DFT results

With rev-vdW-DF2, we obtain for H₂(a) → 2 H(a) over Mo(111) a stretched H–H distance of the dissociating bond in the transition state of 1.21 Å, a ν_imag of the transition state (magnitude, slab frozen) of 793 cm⁻¹, a q_ads(TS), net Bader charge of -0.45 e and a zero-point energy correction to the forward activation energy of -0.09 eV.